We ran mBEEF on CMo2 in P-3m1 (+1.5% biaxial strain in the (10-10) plane) and found that its electronic density of states near the Fermi level (within about 0.2 eV) is 0.474 states/eV per atom, its mean magnitude of the group velocity on the Fermi surface is 6.394 10⁵ m/s, its energy relative to the unstrained structure is 9.241 meV per atom and its average in-plane normal stress (+ tensile, − compressive) is 8.103 GPa.